{"formula": "Ta4InC3", "sg": "P63/mmc", "xc": "r²SCAN", "density of states at the Fermi level [per eV per atom]": 0.33}
{"formula": "Rh₃Se₄", "sg": "C2/m", "xc": "r²SCAN", "average atomic basin volume of rhodium from Bader analysis [Å3]": 15.5, "average atomic basin volume of selenium from Bader analysis [Å3]": 20.9}
{"formula": "Ca4Al2Sn5", "sg": "P2/m", "xc": "r²SCAN", "shortest Al–Al distance [angstrom]": 2.48, "Al–Sn nearest-neighbor distance [angstrom]": 2.66, "shortest Sn–Sn distance [angstrom]": 2.87, "Ca–Sn nearest-neighbor distance [angstrom]": 3.32}
{"formula": "BaCa₂F₈", "sg": "C2/m", "xc": "r²SCAN", "density-of-states mass of conduction electrons [m_0]": 22, "NC (300 K) [cm^-3]": 2.5e+21, "hole effective mass mh* [m_0]": 5.7, "valence-band density-of-states effective mass [m_0]": 14, "valence band effective density of states Nv at room temperature [cm^-3]": 1.3e+21, "splitting of the top two valence bands [eV]": 0.01}
{"formula": "SrFeAlO4", "sg": "I-4", "xc": "HSE", "calculated band gap [eV]": 4.3}
{"formula": "BaIrZn₂Sn", "sg": "P4/mmm", "xc": "r²SCAN", "density of states at the Fermi level [per eV per atom]": 0.58}
{"formula": "Sc₄Co₇Si₆", "sg": "Im3̄m", "xc": "r²SCAN", "mean net atomic charge of Sc from Bader analysis [e]": 1.59, "mean net atomic charge of Co from Bader analysis [e]": -0.61, "mean net atomic charge of Si from Bader analysis [e]": -0.35}
{"formula": "Ca₂Pt₃AuSn₄", "sg": "P4̄m2", "xc": "r²SCAN", "Fermi-level DOS projected onto Ca 3d orbitals (per eV per Ca atom)": 0.35, "Fermi-level DOS projected onto Pt 5d orbitals (per eV per Pt atom)": 0.23, "Fermi-level DOS projected onto Au 5d orbitals (per eV per Au atom)": 0.11, "Fermi-level DOS projected onto Sn 5s orbitals (per eV per Sn atom)": 0.039, "Fermi-level DOS projected onto Sn 5p orbitals (per eV per Sn atom)": 0.44}
{"formula": "CsTlGeSeS₂", "sg": "C2/m", "xc": "r²SCAN+rVV10", "electron effective mass along [101̄] [m_0]": 0.81, "me* along b [m_0]": 1.1, "electron effective mass in a direction tilted 21 degrees from the perpendicular to the ab plane [m_0]": 1.9}
{"formula": "EuNiPH", "sg": "P4/nmm", "xc": "r²SCAN", "Ni–P nearest-neighbor distance [angstrom]": 2.25, "Eu–H nearest-neighbor distance [angstrom]": 2.36}
{"formula": "YCu₆O₈Cl", "sg": "Fm3̄m", "xc": "r²SCAN", "yttrium 4d occupation number per atom": 1.1, "mean energy of the filled yttrium 4d states measured from the Fermi level [eV]": -4.53, "copper 3d occupation number per atom": 9.2, "mean energy of the filled copper 3d states measured from the Fermi level [eV]": -2.99, "chlorine 3p occupation number per atom": 5.7, "mean energy of the filled chlorine 3p states measured from the Fermi level [eV]": -2.41}
{"formula": "Tl₂CaFeF₆", "sg": "I4/mmm", "xc": "r²SCAN+U", "magnetic moment on the iron atom [Bohr magnetons]": 3.46}
{"formula": "YMgPd5Si2", "sg": "P4/mmm", "xc": "r²SCAN", "CIE L*": 82, "a* (CIELAB colour)": -1, "b* coordinate in CIELAB colour space": 3, "chroma in the CIE L*a*b* colour space": 3}
{"formula": "Mg2MnN3", "sg": "Cmc21", "xc": "r²SCAN", "shear modulus of elasticity [GPa]": 41.5, "elastic modulus [GPa]": 111, "negative ratio of transverse to axial strain": 0.34, "calculated density [g/cm^3]": 3.45, "modulus of hydrostatic compression [GPa]": 82.3, "universal elastic anisotropy index": 9.3}
{"formula": "Ce₅Si₃", "sg": "I4/mcm", "xc": "r²SCAN", "mean net atomic charge of Ce from Bader analysis [e]": 0.95, "mean net atomic charge of Si from Bader analysis [e]": -1.59}
{"formula": "AuScAs₂O₇", "sg": "C2", "xc": "r²SCAN", "As–O nearest-neighbor distance [angstrom]": 1.66, "Sc–O nearest-neighbor distance [angstrom]": 2.08, "Au–O nearest-neighbor distance [angstrom]": 2.14}
{"formula": "Sc₃Cu₂In₃", "sg": "P6̄2m", "xc": "r²SCAN", "indium 5p occupation number per atom": 2.5, "mean energy of the filled indium 5p states measured from the Fermi level [eV]": -2.66}
{"formula": "Hf₄NSe₅", "sg": "C2/m", "xc": "r²SCAN", "ρλ product along the least favorable axis [×10⁻¹⁶ Ω m²]": 177}
{"formula": "Ba₃SrSi₂", "sg": "Pmc2₁", "xc": "r²SCAN+SOC", "spin-orbit-induced spin splitting in the valence band [meV]": 0.00, "conduction-band spin splitting [meV]": 0.00}
{"formula": "C₄H₉NO₄S", "sg": "Pc", "xc": "r²SCAN+rVV10", "K0 [GPa]": 17}
{"formula": "RbCdCl3", "sg": "Pnma", "xc": "r²SCAN+rVV10", "density-of-states mass of conduction electrons [m_0]": 0.44, "NC (300 K) [cm^-3]": 7.4e+18, "energy distance from the lowest conduction band to the next [eV]": 0.48, "hole effective mass mh* [m_0]": 4.2, "valence-band density-of-states effective mass [m_0]": 11, "valence band effective density of states Nv at room temperature [cm^-3]": 8.8e+20}
{"formula": "Y₁₁Mg₉Cu₄", "sg": "Cmmm", "xc": "r²SCAN", "mean net atomic charge of Y from Bader analysis [e]": 1.17, "mean net atomic charge of Cu from Bader analysis [e]": -2.59}
{"formula": "LaYNiIr", "sg": "Amm2", "xc": "r²SCAN", "elastic modulus c11 [GPa]": 115, "elastic modulus c12 [GPa]": 76.7, "elastic modulus c13 [GPa]": 77.8, "elastic modulus c22 [GPa]": 110, "elastic modulus c23 [GPa]": 54.0, "elastic modulus c33 [GPa]": 114}
{"formula": "Al₃Te₃I", "sg": "Pnma", "xc": "r²SCAN+rVV10 shifted to the HSE06 gap", "calculated absorption edge offset above Eg [eV]": 0.11, "direct absorption onset at α = 10 μm⁻¹ [eV]": 3.37, "direct optical absorption coefficient α at λ = 589 nm [per μm]": 0.00, "ideal solar cell efficiency for a 0.5 μm thick absorber with direct absorption only [%]": 9.1}